Computed values

zinc-blende InP (space group F-43m), O on P's site next to Si on In's site, charge 0 | r²SCAN | net Bader charge of one phosphorus atom located 4.8 Å from the centre of the defect: -0.82 e | avg. Bader charge (2 P sites, 5.3 Å from defect center): -0.83 e | net Bader charge of one indium atom located 5.3 Å from the centre of the defect: 0.83 e | net Bader charge of one indium atom located 6.2 Å from the centre of the defect: 0.81 e